With r²SCAN+rVV10, we obtain for a shorted capacitor of wurtzite Al0.67Sc0.33N (0001) between Ti-ended TiN(111) electrodes (8 cation planes thick, ordered alloy with zigzag chains of the rarer cation, rock-salt TiN strained to fit the film, abrupt single-domain model, polarized from bottom to top, with one N moved from the film's outermost layer into the electrode at the top interface, one per 55 Å², neutral cell, planes counted from the interface that the polarization points away from) (remark: not checked against measurements; the electrode is strained by up to 5.6%) a shift of the local bands in cation layer 1 caused by the defect, measured from the Fermi energy of 0.00 eV, a shift of the local bands in cation layer 2 caused by the defect, measured from the Fermi energy of -0.06 eV, a shift of the local bands in cation layer 3 caused by the defect, measured from the Fermi energy of -0.12 eV, a shift of the local bands in cation layer 4 caused by the defect, measured from the Fermi energy of -0.21 eV, a shift of the local bands in cation layer 5 caused by the defect, measured from the Fermi energy of -0.30 eV and a shift of the local bands in cation layer 6 caused by the defect, measured from the Fermi energy of -0.37 eV.